Relaxed structures from a DFT study of Ru(cyclo[C(CHCH3)CHCHCHCH])(dmpd) adsorbed on Ru(10-11)

They can include metastable forms and reference structures, such as a clean host or a free molecule. Learned potentials proposed many of the starting structures, and made any amorphous part.

A slab (C14H19Ru97), relaxed in rev-vdW-DF2 with the first 48 atoms held:
130
Lattice="12.7002 0 0 -2.2867 12.4927 0 0 0 25" pbc="T T F"
Ru -0.196 1.928 6
Ru 6.154 1.928 6
Ru 1.54 4.01 6
Ru 7.89 4.01 6
Ru 3.275 6.092 6
Ru 9.625 6.092 6
Ru -1.339 8.174 6
Ru 5.011 8.174 6
Ru 0.396 10.256 6
Ru 6.746 10.256 6
Ru 2.132 12.338 6
Ru 8.482 12.338 6
Ru 2.401 1.528 6.343
Ru 8.751 1.528 6.343
Ru 4.136 3.61 6.343
Ru 10.486 3.61 6.343
Ru -0.478 5.692 6.343
Ru 5.872 5.692 6.343
Ru 1.257 7.774 6.343
Ru 7.607 7.774 6.343
Ru 2.993 9.856 6.343
Ru 9.343 9.856 6.343
Ru -1.622 11.938 6.343
Ru 4.728 11.938 6.343
Ru 4.419 1.61 8.058
Ru 10.769 1.61 8.058
Ru -0.196 3.692 8.058
Ru 6.154 3.692 8.058
Ru 1.54 5.774 8.058
Ru 7.89 5.774 8.058
Ru 3.275 7.856 8.058
Ru 9.625 7.856 8.058
Ru -1.339 9.939 8.058
Ru 5.011 9.939 8.058
Ru 0.396 12.021 8.058
Ru 6.746 12.021 8.058
Ru 0.665 1.21 8.401
Ru 7.015 1.21 8.401
Ru 2.401 3.292 8.401
Ru 8.751 3.292 8.401
Ru 4.136 5.374 8.401
Ru 10.486 5.374 8.401
Ru -0.478 7.456 8.401
Ru 5.872 7.456 8.401
Ru 1.257 9.539 8.401
Ru 7.607 9.539 8.401
Ru 2.993 11.621 8.401
Ru 9.343 11.621 8.401
Ru -0.198 5.46 10.126
Ru 6.148 5.46 10.143
Ru 1.528 7.554 10.143
Ru 3.271 9.619 10.137
Ru -1.339 11.712 10.146
Ru 4.997 11.713 10.13
Ru 2.677 1.294 10.15
Ru 9.022 1.294 10.152
Ru 4.406 3.383 10.15
Ru 10.765 3.379 10.169
Ru 7.886 7.55 10.152
Ru 9.605 9.64 10.155
Ru 5.277 0.895 10.472
Ru 11.614 0.911 10.481
Ru 0.637 2.981 10.486
Ru 7.022 2.985 10.48
Ru 2.385 5.062 10.475
Ru 8.754 5.068 10.505
Ru 4.134 7.145 10.479
Ru 10.471 7.139 10.479
Ru -0.497 9.224 10.475
Ru 5.86 9.238 10.486
Ru 1.258 11.301 10.474
Ru 7.583 11.319 10.502
Ru 0.99 0.946 12.131
Ru 7.295 0.937 12.138
Ru 2.687 3.035 12.14
Ru 4.416 5.099 12.126
Ru -0.176 7.217 12.133
Ru 1.574 9.282 12.14
Ru 3.28 11.363 12.139
Ru 9.665 11.384 12.127
Ru 9.033 3.085 12.175
Ru 10.786 5.138 12.179
Ru 6.217 7.147 12.155
Ru 7.923 9.304 12.183
Ru 3.542 0.576 12.427
Ru 5.25 2.637 12.421
Ru 0.665 4.773 12.411
Ru 2.366 6.816 12.412
Ru 10.54 8.941 12.414
Ru -0.468 10.993 12.421
Ru 9.894 0.583 12.497
Ru 11.682 2.635 12.52
Ru 6.954 4.617 12.489
Ru 8.849 6.868 12.492
Ru 4.101 8.867 12.492
Ru 5.827 10.992 12.478
Ru 8.907 4.91 14.03
C 6.86 7.368 14.228
C 5.451 7.844 14.194
C 7.707 8.594 14.231
C 6.832 9.781 14.206
C 5.417 9.324 14.273
C 9.408 1.093 14.549
H 8.653 1.884 14.596
C 10.799 1.432 14.663
C 11.337 2.785 14.656
H -0.219 5.2 14.728
H 4.682 7.235 14.676
H 8.63 8.623 14.821
H 7.151 10.661 14.769
H -0.292 2.786 14.925
H 6.419 5.409 14.932
H 9.158 11.849 14.943
H 0.07 0.541 14.962
C 7.267 6.124 14.979
H 4.746 9.81 14.988
H 9.085 0.177 15.058
C 11.721 0.378 15.248
C 10.697 4.013 15.188
C 11.706 5.103 15.511
H 11.237 6.092 15.62
C 9.48 4.088 15.924
H 8.867 3.196 16.087
H 11.656 0.435 16.351
H -0.485 4.856 16.462
C 7.527 6.474 16.452
H 8.492 6.984 16.604
H 9.439 4.814 16.738
H 6.737 7.154 16.822
H 7.514 5.578 17.086
